| Formula | Space group | Case | Method | Workfunction [eV] |
|---|---|---|---|---|
| HfFe4Ge6 (0 0 1) surface | I-42m | 13.0 Å film | DFT (LDA) | 5.2 |